RuCl2(CO)3* + H* → RuCl(CO)3* + HCl* at the Al-terminated (100) facet of RuAl with 13.0 H per nm² already preadsorbed, 1.07 nm² cell by r²SCAN+rVV10//rev-vdW-DF2 (remark: the same calculation in rev-vdW-DF2 missed its lab check on clean surfaces' barriers; the layer rearranges into a higher form than its reference, and a lower one may exist; it may split as it lands; only an estimate, as no saddle converged) -> E_a relative to separately adsorbed reactants 2.64 eV
hydrogen interstitial (H_i) in a-In-W-Zn-O with In:W:Zn = 3:1:2, 155-atom sample no. 6 by HSE06 (remark: a learned potential made the glass; the activation energy is too high, to judge by measurements on In-Ga-Zn oxides) -> long-range migration enthalpy E_m from the ground-state site, q = +1 1.23 eV
Si-Si bond of Si(OH)F-Si on an edge of an H-terminated ten-atom silicon cluster (a (100) surface model), oxidized by peroxyacetic acid in the presence of HF in water, 3 further explicit waters, etchant at 1 mol/L, its parts already together, an alternative to the lowest path found, multistep oxidation by LC-ωPBE-D3(BJ)/SMD//B3LYP-D4 (remark: this method missed its lab check) -> Gibbs free energy barrier at 25 °C (largest rise from the reactants or any preceding minimum) 83.7 kJ mol⁻¹
bare tetragonal SrTiO3(001), SrO-ended, ordered monolayer of the sulfonic acid C4H10O3S (R-SO3H → RSO3* + H*, R = butyl, H* on a surface anion), 2.2 molecules per nm², 2 per cell by optB88-vdW on rev-vdW-DF2 geometries (remark: not checked against measurements) -> per-molecule reaction energy ΔE_r (from the uncoated surface and gaseous reactant, ΔE_r < 0 favorable) -3.49 eV
Sr/Zr co-doped zinc-blende AlN (8.33% Sr and 8.33% Zr, as fractions of cation sites), stress-free, one quasi-random Al40Sr4Zr4N48 cell by r²SCAN+rVV10 -> unit-cell volume per cation site 22.85 Å3
pristine rutile TiO2(110), surface O atom (bonded to 3 Ti, and to Hf of the adsorbate; 1.2 Å below the adsorbate-free surface's top heavy atom) beside reacted Hf(NMe2)4 (split into C6H18HfN3 (on O and Ti) and C2H6N (on Ti)), coverage 0.87 per nm² by PBEsol ΔSCF on r²SCAN+rVV10 geometries (remark: its lab check passed, but had no case like this; other products may be lower) -> O 1s core-level binding energy (CLBE, from the surface's pre-adsorption vacuum level, aligned to one measured peak) 536.28 eV, O 1s binding energy shift relative to the substrate peak 0.16 eV
gaseous ReS, name: rhenium monosulfide by G0W0@ωB97X-D3(BJ)//ωB97X-D3(BJ) (remark: not checked against measurements; a ground state's spin is unsure) -> IE of occupied level 1, numbered from the top with degenerate levels merged 7.9 eV, IE of occupied level 2, numbered from the top with degenerate levels merged 9.5 eV, IE of occupied level 3, numbered from the top with degenerate levels merged 10.0 eV, IE of occupied level 4, numbered from the top with degenerate levels merged 10.4 eV, IE of occupied level 5, numbered from the top with degenerate levels merged 10.8 eV, IE of occupied level 6, numbered from the top with degenerate levels merged 11.3 eV
clean Al(111), ordered monolayer of the thiol C12H10S (R-SH → RS* + ½ H2, R = biphenyl-4-yl), 3.63 molecules per nm², 1 per cell by r²SCAN+rVV10 on rev-vdW-DF2 geometries (remark: this kind of calculation missed its lab check; such changes were mostly too negative; a thicker slab binds a little more weakly) -> WF shift vs. uncoated substrate -0.66 eV